{"formula": "InP", "case": "(100) film, about 14 Å thick, with N for the outermost P", "xc": "DFT-PBEsol", "electron affinity [eV]": 4.7}
{"formula": "tetragonal La5Ga2Sn", "sg": "#140", "xc": "DFT (r2SCAN)", "density of states within about 0.4 eV of the Fermi level [states/eV per atom]": 0.979}
{"formula": "tetragonal VNiGa", "sg": "#107", "case": "(110) slab, 3.8 Å thick", "xc": "r2SCAN+rVV10", "work function [eV]": 4.6}
{"formula": "tetragonal SrRuSi3", "sg": "#107", "case": "(100) slab, 6.3 Å thick", "xc": "hybrid DFT (HSE06)", "work function [eV]": 3.7}